Relaxed structures from a DFT study of interstitial F at the Ga core of the 30° Shockley partial in GaAs (F-43m)

They can include metastable forms and reference structures, such as a clean host or a free molecule. Learned potentials proposed many of the starting structures, and made any amorphous part.

The defect in the dipole's cell (As288FGa288, net moment 1 μB), relaxed in r2SCAN:
577
Lattice="21.4436 -19.6645 0.9696 20.3312 19.6645 -0.8532 0 0 16.0337" pbc="T T T"
As 12.493 9.402 -0.361
Ga 28.727 10.224 -0.278
As 17.194 6.13 -0.186
As 24.151 6.125 -0.151
Ga 19.513 6.941 -0.152
Ga 26.455 6.944 -0.205
As 19.488 9.394 -0.163
As 26.427 9.392 -0.206
Ga 14.827 10.209 -0.234
Ga 21.804 10.209 -0.156
As 14.853 12.673 -0.206
Ga 17.258 3.678 -0.123
Ga 24.213 3.674 -0.1
As 21.806 12.663 -0.119
Ga 17.185 13.485 -0.129
Ga 24.118 13.48 -0.145
As 24.139 15.933 -0.069
Ga 15.212 0.407 0.041
Ga 22.035 0.401 0.045
As 17.244 15.943 -0.04
Ga 19.576 16.777 -0.013
As 12.967 -0.462 0.112
Ga 26.855 -2.863 0.232
Ga 12.99 -2.922 0.278
As 31.643 -3.603 0.383
Ga 10.735 -6.305 0.47
Ga 31.624 -6.089 0.492
As 10.759 -3.898 0.474
As 8.396 -7.009 0.604
Ga 6.105 -2.9 0.731
Ga 34.001 -2.862 0.834
As 6.139 -0.429 0.89
Ga 3.901 0.44 0.979
As 41.19 -0.423 1.116
As 34.252 -0.41 1.21
Ga 38.906 0.417 1.177
As 4.221 2.884 1.21
Ga 6.588 3.678 1.281
As 6.638 6.139 1.375
Ga 34.521 3.767 1.471
As 34.534 6.201 1.528
As 32.198 3.062 1.604
Ga 8.983 6.925 1.554
Ga 11.327 10.245 1.617
Ga 32.138 0.659 1.696
As 11.428 2.805 1.676
As 13.689 6.126 1.718
Ga 29.913 6.99 1.686
As 29.897 9.428 1.704
As 9.585 -0.626 1.773
Ga 13.744 3.667 1.792
Ga 27.669 3.689 1.835
As 27.622 6.14 1.793
Ga 16.016 6.941 1.803
As 16.001 9.399 1.783
As 22.962 9.392 1.844
Ga 18.325 10.211 1.838
Ga 25.271 10.207 1.808
As 25.267 12.656 1.84
As 30.01 -0.439 1.891
As 18.436 2.856 1.905
As 25.381 2.856 1.91
Ga 20.744 3.673 1.917
As 20.68 6.125 1.86
Ga 22.99 6.941 1.853
As 18.34 12.668 1.875
Ga 20.66 13.487 1.896
Ga 11.774 0.388 2.047
Ga 25.526 0.405 2.019
As 20.708 15.942 1.979
Ga 23.025 16.775 1.963
As 16.299 -0.419 2.091
As 23.227 -0.419 2.054
Ga 18.587 0.407 2.057
As 18.724 -16.785 2.212
Ga 21.042 -15.955 2.181
As 21.047 -3.685 2.19
Ga 16.415 -2.872 2.208
Ga 23.357 -2.87 2.193
As 21.106 -13.5 2.254
Ga 16.51 -12.66 2.308
Ga 23.429 -12.684 2.266
As 16.507 -10.214 2.333
As 23.451 -10.227 2.291
Ga 18.817 -9.402 2.29
Ga 25.777 -9.416 2.336
As 18.794 -6.951 2.273
As 25.768 -6.958 2.307
Ga 14.164 -6.162 2.344
Ga 21.105 -6.137 2.257
As 14.127 -3.711 2.293
As 28.051 -3.684 2.283
Ga 30.378 -2.854 2.311
Ga 28.094 -6.144 2.378
Ga 9.566 -3.014 2.409
As 30.448 -10.261 2.482
Ga 11.883 -9.448 2.463
As 11.873 -7.013 2.487
As 32.791 -6.939 2.537
Ga 7.24 -6.195 2.623
As 7.255 -3.754 2.68
Ga 35.132 -6.158 2.758
As 35.181 -3.693 2.844
Ga 7.498 0.401 2.779
Ga 37.535 -2.884 2.94
As 2.814 -0.425 2.978
Ga 0.539 0.422 3.037
As 37.719 -0.421 3.156
Ga 35.435 0.423 3.272
As 7.803 2.821 3.272
As 35.595 2.889 3.462
F 32.203 0.656 3.622
Ga 10.18 3.586 3.609
As 10.165 6.073 3.588
Ga 33.386 6.987 3.561
As 12.495 9.403 3.648
Ga 31.079 3.778 3.687
As 31.069 6.211 3.681
Ga 12.493 6.927 3.696
Ga 28.737 10.233 3.722
As 14.934 2.853 3.838
As 28.828 2.87 3.84
As 17.192 6.126 3.822
Ga 26.46 6.953 3.802
As 19.491 9.395 3.843
As 26.434 9.402 3.801
Ga 14.827 10.216 3.774
As 14.848 12.681 3.805
As 21.916 2.854 3.932
Ga 17.253 3.671 3.888
Ga 24.215 3.676 3.908
As 24.157 6.128 3.855
Ga 19.511 6.94 3.856
Ga 21.808 10.213 3.852
As 21.819 12.668 3.886
Ga 17.18 13.488 3.88
Ga 24.133 13.491 3.861
As 24.181 15.947 3.932
Ga 22.055 0.403 4.042
Ga 28.967 0.416 3.954
As 17.233 15.947 3.97
Ga 19.565 16.777 3.997
As 12.79 -0.44 4.133
As 19.764 -0.417 4.063
As 26.678 -0.419 4.055
Ga 15.089 0.405 4.061
As 22.184 -16.782 4.176
Ga 17.58 -15.956 4.233
Ga 24.518 -15.954 4.191
As 17.577 -3.69 4.215
As 24.537 -3.689 4.221
Ga 19.877 -2.868 4.183
As 17.639 -13.499 4.3
As 24.586 -13.499 4.271
Ga 19.954 -12.68 4.266
Ga 26.922 -12.692 4.339
As 19.968 -10.224 4.293
Ga 22.286 -9.41 4.292
As 15.328 -6.963 4.34
As 22.27 -6.954 4.271
Ga 17.631 -6.14 4.278
Ga 24.59 -6.145 4.297
Ga 12.947 -2.89 4.281
Ga 26.855 -2.869 4.255
As 13.05 -10.243 4.441
As 26.952 -10.228 4.354
Ga 15.351 -9.41 4.35
As 29.296 -6.939 4.411
As 31.647 -3.588 4.41
Ga 29.286 -9.416 4.462
Ga 10.688 -6.155 4.475
Ga 31.626 -6.081 4.505
As 10.655 -3.695 4.478
As 8.392 -6.989 4.609
Ga 6.17 -2.894 4.733
As 6.381 -0.432 4.831
Ga 34.025 -2.876 4.866
Ga 4.073 0.413 4.937
As 41.143 -0.422 5.129
Ga 38.857 0.419 5.196
As 4.25 2.87 5.207
As 34.398 -0.453 5.334
Ga 6.607 3.663 5.277
As 6.65 6.129 5.37
Ga 32.274 0.654 5.544
Ga 34.534 3.778 5.513
As 34.541 6.21 5.554
Ga 8.991 6.919 5.559
Ga 11.328 10.246 5.625
As 11.4 2.798 5.692
As 32.226 3.055 5.716
As 13.683 6.117 5.729
Ga 29.907 7.002 5.701
As 29.894 9.439 5.71
Ga 13.726 3.653 5.807
Ga 27.662 3.692 5.843
As 27.619 6.143 5.8
Ga 16.01 6.937 5.81
As 16 9.396 5.788
Ga 18.326 10.21 5.844
Ga 25.27 10.206 5.815
As 18.436 2.856 5.912
As 25.373 2.856 5.918
Ga 20.744 3.672 5.924
As 20.681 6.124 5.867
Ga 22.991 6.939 5.858
As 22.962 9.39 5.851
As 18.345 12.667 5.877
As 25.264 12.654 5.852
Ga 20.666 13.49 5.898
As 30.146 -0.397 6.02
Ga 18.584 0.406 6.041
Ga 25.492 0.405 6.036
As 20.722 15.945 5.976
Ga 23.042 16.784 5.957
As 16.294 -0.418 6.061
As 23.202 -0.422 6.067
Ga 11.598 0.372 6.128
As 18.714 -16.784 6.221
Ga 21.037 -15.955 6.189
As 21.041 -3.685 6.203
Ga 16.402 -2.87 6.205
Ga 23.35 -2.872 6.203
As 21.104 -13.5 6.263
Ga 16.515 -12.655 6.323
Ga 23.427 -12.68 6.275
As 16.507 -10.209 6.349
As 23.452 -10.223 6.299
Ga 18.817 -9.399 6.302
Ga 25.779 -9.414 6.346
As 25.773 -6.954 6.317
As 18.79 -6.949 6.286
Ga 14.158 -6.151 6.343
Ga 21.101 -6.137 6.268
As 14.111 -3.701 6.283
As 28.065 -3.672 6.297
Ga 11.878 -9.432 6.445
As 11.863 -6.995 6.445
Ga 28.1 -6.136 6.389
Ga 30.396 -2.838 6.355
As 30.451 -10.265 6.49
As 32.79 -6.939 6.549
Ga 7.235 -6.193 6.638
Ga 9.534 -2.965 6.566
As 7.24 -3.758 6.719
Ga 35.133 -6.162 6.779
As 35.179 -3.702 6.883
As 2.872 -0.415 6.924
Ga 7.41 0.407 6.934
Ga 37.533 -2.888 6.96
As 9.578 -0.601 7.042
Ga 0.584 0.42 6.997
As 37.739 -0.428 7.213
As 7.768 2.838 7.298
Ga 35.471 0.443 7.372
As 35.618 2.903 7.495
Ga 10.156 3.582 7.623
As 10.159 6.07 7.601
Ga 33.374 7.012 7.577
Ga 31.054 3.795 7.733
As 31.06 6.226 7.696
Ga 12.488 6.926 7.705
As 12.495 9.402 7.656
Ga 28.725 10.235 7.728
As 14.94 2.845 7.845
As 17.193 6.129 7.829
Ga 26.455 6.946 7.813
As 26.428 9.395 7.809
Ga 14.83 10.207 7.783
As 14.859 12.669 7.812
As 21.911 2.852 7.942
As 28.804 2.892 7.855
Ga 17.249 3.676 7.894
Ga 24.212 3.674 7.919
As 24.151 6.125 7.864
Ga 19.511 6.941 7.863
As 19.49 9.395 7.851
Ga 21.806 10.212 7.859
As 21.812 12.667 7.895
Ga 17.191 13.482 7.886
Ga 24.123 13.49 7.869
As 24.158 15.943 7.944
As 26.663 -0.416 8.048
Ga 28.937 0.446 7.974
As 17.256 15.938 7.973
Ga 19.589 16.775 8
As 12.899 -0.435 8.113
As 19.728 -0.415 8.075
Ga 15.158 0.396 8.063
Ga 22.028 0.401 8.055
As 22.195 -16.784 8.173
Ga 24.53 -15.961 8.188
As 17.558 -3.682 8.223
As 24.536 -3.688 8.227
Ga 19.862 -2.866 8.191
Ga 17.596 -15.95 8.252
As 17.646 -13.495 8.313
As 24.592 -13.503 8.271
Ga 19.959 -12.678 8.277
Ga 26.929 -12.703 8.339
As 19.972 -10.224 8.301
Ga 22.289 -9.409 8.301
As 15.312 -6.951 8.348
As 22.272 -6.955 8.278
Ga 17.619 -6.133 8.287
Ga 24.591 -6.143 8.304
Ga 12.952 -2.889 8.291
Ga 26.852 -2.865 8.262
As 13.031 -10.21 8.449
As 26.953 -10.236 8.36
Ga 15.341 -9.399 8.36
As 29.294 -6.944 8.421
As 31.648 -3.6 8.432
Ga 29.286 -9.42 8.468
Ga 10.726 -6.252 8.489
Ga 31.624 -6.085 8.518
As 10.718 -3.847 8.494
As 8.397 -6.997 8.615
Ga 6.127 -2.871 8.748
Ga 34.007 -2.813 8.879
As 6.212 -0.407 8.915
Ga 3.958 0.425 8.982
As 41.232 -0.426 9.123
Ga 38.953 0.414 9.189
As 4.228 2.877 9.224
As 34.16 -0.365 9.293
Ga 6.591 3.671 9.292
As 6.642 6.135 9.389
Ga 34.494 3.76 9.527
As 34.531 6.197 9.555
Ga 8.987 6.919 9.569
Ga 11.329 10.244 9.634
As 11.415 2.794 9.698
As 32.193 3.009 9.702
As 13.686 6.121 9.735
Ga 29.894 7.028 9.705
As 29.888 9.458 9.718
Ga 13.727 3.66 9.807
As 27.616 6.146 9.812
Ga 16.013 6.937 9.819
As 16.002 9.394 9.799
Ga 25.268 10.209 9.822
As 9.511 -0.609 9.945
As 18.428 2.855 9.921
As 25.373 2.859 9.93
Ga 20.737 3.671 9.933
Ga 27.664 3.692 9.877
As 20.677 6.123 9.876
Ga 22.987 6.94 9.868
As 22.96 9.391 9.859
Ga 18.326 10.209 9.854
As 18.344 12.665 9.891
As 25.264 12.657 9.856
Ga 20.665 13.487 9.911
As 30.041 -0.409 9.986
Ga 25.496 0.407 10.038
As 20.717 15.942 9.995
Ga 23.037 16.778 9.976
As 16.267 -0.415 10.114
As 23.206 -0.421 10.067
Ga 11.695 0.365 10.092
Ga 18.563 0.406 10.073
As 18.74 -16.787 10.228
Ga 21.054 -15.956 10.195
As 21.04 -3.686 10.204
Ga 16.396 -2.866 10.226
Ga 23.349 -2.872 10.209
As 21.113 -13.501 10.269
Ga 16.505 -12.661 10.329
Ga 23.435 -12.685 10.28
As 16.505 -10.214 10.35
As 23.453 -10.229 10.307
Ga 18.815 -9.402 10.307
As 18.79 -6.951 10.287
As 25.768 -6.96 10.324
Ga 21.101 -6.138 10.273
As 14.102 -3.693 10.306
As 28.048 -3.683 10.305
Ga 30.365 -2.827 10.347
Ga 25.778 -9.419 10.351
Ga 14.152 -6.143 10.363
Ga 28.092 -6.142 10.397
Ga 32.165 0.665 10.39
As 30.451 -10.265 10.5
Ga 11.875 -9.422 10.482
As 11.859 -6.985 10.506
Ga 9.546 -2.959 10.475
As 32.795 -6.942 10.556
Ga 7.234 -6.189 10.637
As 7.25 -3.753 10.704
Ga 35.137 -6.157 10.772
As 35.196 -3.697 10.857
Ga 7.526 0.395 10.907
Ga 37.552 -2.892 10.953
As 2.85 -0.423 10.989
Ga 0.572 0.419 11.049
As 37.789 -0.437 11.162
Ga 35.51 0.371 11.255
As 7.781 2.834 11.304
As 35.623 2.858 11.474
Ga 10.157 3.579 11.619
As 10.163 6.068 11.609
Ga 33.379 7.002 11.575
Ga 31.078 3.861 11.708
As 31.049 6.274 11.698
Ga 12.49 6.922 11.712
As 12.496 9.398 11.665
Ga 28.729 10.245 11.74
As 17.188 6.122 11.84
Ga 26.453 6.959 11.818
As 26.429 9.407 11.817
Ga 14.827 10.211 11.79
As 14.852 12.674 11.817
As 14.924 2.846 11.855
As 21.909 2.854 11.948
As 28.838 2.869 11.86
Ga 17.245 3.666 11.907
Ga 24.206 3.678 11.924
As 24.152 6.13 11.871
Ga 19.508 6.937 11.874
As 19.489 9.392 11.862
Ga 21.806 10.21 11.869
As 21.816 12.666 11.905
Ga 17.183 13.483 11.897
Ga 24.13 13.489 11.879
Ga 28.906 0.389 12
As 17.241 15.939 11.987
As 24.174 15.945 11.957
Ga 19.57 16.774 12.011
As 19.755 -0.419 12.072
As 26.625 -0.421 12.073
Ga 15.062 0.398 12.101
Ga 22.042 0.404 12.055
As 22.193 -16.783 12.191
Ga 17.586 -15.959 12.246
Ga 24.524 -15.956 12.203
As 17.574 -3.69 12.226
As 24.528 -3.694 12.235
Ga 19.873 -2.869 12.197
As 12.749 -0.437 12.194
As 17.645 -13.502 12.314
As 24.59 -13.5 12.287
Ga 19.958 -12.681 12.28
As 19.97 -10.226 12.307
Ga 22.286 -9.411 12.306
As 15.328 -6.958 12.349
As 22.268 -6.957 12.286
Ga 17.631 -6.139 12.292
Ga 24.587 -6.148 12.312
Ga 12.937 -2.883 12.312
Ga 26.842 -2.866 12.27
Ga 26.924 -12.691 12.35
As 26.953 -10.227 12.369
Ga 15.351 -9.404 12.364
As 29.299 -6.938 12.426
As 31.66 -3.587 12.418
As 13.05 -10.232 12.451
Ga 29.287 -9.415 12.476
Ga 10.682 -6.147 12.513
Ga 31.628 -6.075 12.518
As 10.645 -3.687 12.529
As 8.386 -6.982 12.626
Ga 6.162 -2.903 12.753
Ga 34.041 -2.851 12.862
As 6.346 -0.439 12.901
Ga 32.252 0.66 12.878
Ga 4.05 0.416 12.988
As 41.168 -0.426 13.14
Ga 38.89 0.416 13.205
As 4.242 2.875 13.23
As 34.374 -0.432 13.274
Ga 6.595 3.681 13.293
As 6.644 6.141 13.393
Ga 34.516 3.764 13.491
As 32.231 2.988 13.648
As 34.54 6.2 13.554
Ga 8.987 6.923 13.574
Ga 11.328 10.245 13.64
As 11.38 2.779 13.721
As 13.675 6.107 13.747
Ga 29.89 7.031 13.716
As 29.887 9.458 13.73
Ga 13.717 3.64 13.824
Ga 27.656 3.696 13.837
As 27.611 6.149 13.814
Ga 16.006 6.93 13.828
As 15.996 9.391 13.806
Ga 25.268 10.203 13.834
As 18.437 2.855 13.929
As 25.367 2.86 13.932
Ga 20.744 3.672 13.942
As 20.68 6.123 13.885
Ga 22.989 6.938 13.877
As 22.96 9.389 13.87
Ga 18.323 10.205 13.862
As 25.259 12.65 13.871
As 18.341 12.663 13.898
Ga 20.662 13.486 13.917
As 30.238 -0.35 13.965
Ga 25.461 0.408 14.049
As 20.711 15.942 13.998
Ga 23.028 16.78 13.977
As 16.313 -0.424 14.073
As 23.182 -0.424 14.083
Ga 18.598 0.406 14.058
As 18.726 -16.786 14.233
Ga 21.043 -15.954 14.204
As 21.039 -3.688 14.216
Ga 16.414 -2.875 14.223
Ga 23.347 -2.874 14.218
As 21.108 -13.499 14.278
Ga 16.511 -12.66 14.331
Ga 23.429 -12.678 14.289
As 23.453 -10.222 14.315
Ga 18.817 -9.402 14.316
As 18.791 -6.952 14.299
As 25.776 -6.95 14.331
Ga 21.101 -6.14 14.283
As 14.124 -3.711 14.293
As 28.072 -3.662 14.304
Ga 30.393 -2.787 14.329
Ga 11.62 0.37 14.254
As 16.508 -10.213 14.359
Ga 25.78 -9.411 14.361
Ga 14.166 -6.16 14.359
Ga 28.104 -6.127 14.4
As 30.451 -10.263 14.507
Ga 11.881 -9.443 14.46
As 11.874 -7.011 14.459
As 32.792 -6.942 14.559
Ga 9.529 -3.012 14.637
Ga 7.232 -6.21 14.659
As 7.227 -3.773 14.743
Ga 35.134 -6.164 14.785
As 35.186 -3.704 14.876
Ga 37.537 -2.887 14.97
As 2.838 -0.417 14.959
Ga 0.557 0.421 15.029
Ga 7.339 0.424 14.991
As 37.741 -0.428 15.202
As 9.513 -0.619 15.263
Ga 35.471 0.441 15.288
As 7.756 2.847 15.316
As 35.618 2.898 15.475
Ga 10.149 3.593 15.644
Ga 31.058 3.79 15.642
As 10.154 6.076 15.619
Ga 33.378 7.001 15.575
As 31.062 6.221 15.682
Ga 12.487 6.925 15.722
As 28.807 2.895 15.845
Ga 28.937 0.446 15.887
As 14.947 2.848 15.861
As 26.663 -0.415 16.038
As 21.913 2.852 15.96
As 19.74 -0.417 16.093
As 22.187 -16.783 16.196
Ga 24.521 -15.956 16.207
As 17.57 -3.688 16.239
As 24.538 -3.687 16.242
Ga 19.871 -2.868 16.208
Ga 17.595 -15.951 16.256
As 17.645 -13.496 16.323
As 24.587 -13.5 16.291
Ga 19.958 -12.678 16.291
As 19.972 -10.224 16.317
Ga 22.289 -9.409 16.316
As 22.273 -6.954 16.295
Ga 17.627 -6.14 16.303
Ga 24.592 -6.142 16.319
Ga 26.923 -12.696 16.359
As 26.951 -10.231 16.378
Ga 15.345 -9.408 16.373
As 15.322 -6.961 16.362
As 29.294 -6.941 16.434
As 13.037 -10.223 16.46
Ga 29.284 -9.417 16.483
